PBEsol predicts that monoclinic Pt3Se4Te2 in C2/m (at 1 GPa) (remark: doubtful) has a density of electronic states g(E) within roughly 0.2 eV on either side of the Fermi level of 0.312 states/eV per atom.

PET-MAD-S 1.6 (machine-learned potential) gives trigonal Hg6SSe5 in P3m1 (remark: without LO-TO splitting) a highest optical phonon frequency at Γ of 239 1/cm.

PBEsol predicts that an isolated sheet of GaS (gallium(II) sulfide) has an average in-plane Young's modulus of the sheet of 81.65 N/m.

Stillinger-Weber (force field) predicts that an isolated sheet of MoSeTe (biaxial strain ε∥ = +4.8%) (remark: without LO-TO splitting) has a highest optical phonon frequency at Γ of 379 1/cm.

PBE gives tetragonal Al3C2F in P-4m2 a theoretical band-gap energy of 0.00 eV.

r²SCAN gives monoclinic W2Mo2Ru3Rh intermetallic in Pm (under uniaxial strain of -2.4% in the [100] direction) an average volume per atom of 14.6 A^3/atom.

PBEsol predicts that tetragonal Sr2VTaO6 (strontium vanadium tantalum oxide) in P4/mmm (remark: doubtful: it includes the strain energy of another functional's geometry) has a formation enthalpy of -2.96 eV per atom.

PET-MAD-S 1.6 (machine-learned potential) predicts that WMoN2 in Cm has an average volume per atom of 10.1 A^3/atom.

r²SCAN predicts that orthorhombic MgSb2O6 (magnesium antimonate) in Cmmm has a ρ of 5.915 g/cm3, an average nearest-neighbour interatomic distance of 1.955 Å, an a of 6.497 Å, a lattice constant b of 6.714 Å and a c of 9.367 Å. Experiment gives MgSb2O6 (bystromite, P42/mnm) a density of 5.7 g/cm³.

RPBE gives cubic BaLaFe2O6 (barium lanthanum iron oxide) in Fm-3m (FM) a density of electronic states g(E) within roughly 0.2 eV on either side of the Fermi level of 0.334 states/eV per atom, a spin polarisation near the Fermi level of -37.27 % and a largest local spin magnetic moment μ_spin of 3.061 Bohr magnetons.

PW91 gives tetragonal CsRbMnCl4 (cesium rubidium manganese chloride) in I4mm (spin-paired calculation) a theoretical band-gap energy of 0.00 eV.

SCAN gives ScCd3C in Pm-3m a density of electronic states g(E) within roughly 0.2 eV on either side of the Fermi level of 0.415 states/eV per atom.